reaction MoCp(CO)2(NO)* → Mo(cyclo[CCHCHCHCH])(CO)2(NO)* + H* on Mo(110) precovered with 1.1 (Cp) per nm², surface cell area 1.75 nm²
functional: harmonic transition-state theory on rev-vdW-DF2
remark: this method missed its lab check on clean surfaces' barriers; the barrier may be too high, as the path starts above the reactants' lowest state; may be too fast, as any rise to the separated fragments isn't counted
log10 of the reactive sticking coefficient at 300 °C, neglecting site blocking by the layer: 0.0

reaction Ru(CH2CHCH2)2(cod)* → Ru(CH2CHCH2)(CH2CCH2)(cod)* + H* on Ru(0001), cod: 1,5-cyclooctadiene
functional: harmonic transition-state theory on RPBE//rev-vdW-DF2
remark: it probably has a faster way to split
common logarithm of the reaction probability per molecule striking the surface from the gas at 300 °C: -15.9

reaction Rh(cod)(Cp)* → Rh(cyclo[CCHCHCHCH])(cod)* + H* on Rh(111) precovered with 1.3 (Cp) per nm², 1.57 nm² cell, cod: 1,5-cyclooctadiene
functional: harmonic transition-state theory on r²SCAN+rVV10//rev-vdW-DF2
remark: the same calculation in rev-vdW-DF2 missed its lab check on clean surfaces' barriers; any barrier to entering the layer is left out; the slab's lower magnetic state isn't used; may be too fast, as any rise to the separated fragments isn't counted
log10 of the reactive sticking coefficient at 300 °C, neglecting site blocking by the layer: 0.0

conversion of one adsorbed N2H4 to 2 adsorbed NH2 species on the iridium (111) surface precovered by NH at an areal density of 7.8 per nm², surface cell area 1.03 nm²
functional: harmonic transition-state theory on optB88-vdW//rev-vdW-DF2
remark: the same calculation in rev-vdW-DF2 missed its lab check on clean surfaces' barriers; the barrier may be too high, as the path starts above the reactants' lowest state; the layer rearranges into a higher form than its reference, and a lower one may exist; any barrier to entering the layer is left out
log10 of the reactive sticking coefficient at 300 °C, neglecting site blocking by the layer: -3.1